Calculated properties

* amorphous InZnO_x (In/Zn = 1/1), O atom (bonded to 1 In and 3 Zn; 2.88 Å from the defect) at an O vacancy holding two H (charge 0; as two H on metals; the missing O was bonded to 3 In; nearest metals In at 1.9 Å, In at 2.3 Å, In at 2.4 Å, Zn at 3.2 Å and Zn at 3.3 Å): HSE06 on r²SCAN geometries (remark: such values missed their lab check; a learned potential made the glass; includes a lasting rearrangement of the glass) ¹⁷O C_Q 1.36 MHz
* amorphous InGaO_x (In/Ga = 2/1), O atom (bonded to 2 In and 1 Ga; 3.91 Å from the defect) at an O vacancy holding one H (charge -1; as H on metal; the missing O was bonded to 2 In and 1 Ga; nearest metals Ga at 1.8 Å, In at 2.0 Å, In at 2.4 Å, In at 3.4 Å and In at 3.5 Å): r²SCAN (remark: such values missed their lab check; a learned potential made the glass; it may ionize in a larger cell; metals trap two of the electrons, and in HSE06 such forms are almost never as stable as charge +1; includes a lasting rearrangement of the glass) ¹⁷O C_Q 4.42 MHz, asymmetry η_Q of the quadrupole coupling tensor 0.33
* amorphous multicomponent oxide with In, Ga and Zn cations in a mole ratio of 3:1:1, O atom (bonded to 3 In and 1 Ga; 3.77 Å from the defect) at interstitial H (charge -1; as a hydroxyl; nearest metals Ga at 2.4 Å, In at 2.5 Å, In at 2.6 Å, Ga at 2.9 Å and In at 3.1 Å): HSE06 on r²SCAN geometries (remark: such values missed their lab check; a learned potential made the glass; it may ionize in a larger cell; metals trap two of the electrons, and in HSE06 such forms are almost never as stable as charge +1; includes a lasting rearrangement of the glass) ¹⁷O C_Q 2.45 MHz
* amorphous InGaO_x (In/Ga = 1/5), O atom (bonded to 1 In and 2 Ga; 1.79 Å from the defect) at interstitial H (charge -1; as a hydroxyl; nearest metals Ga at 2.4 Å, In at 2.6 Å, Ga at 2.7 Å, Ga at 2.9 Å and Ga at 2.9 Å): HSE06 on r²SCAN geometries (remark: such values missed their lab check; a learned potential made the glass; metals trap two of the electrons, and in HSE06 such forms are almost never as stable as charge +1) ¹⁷O C_Q -3.78 MHz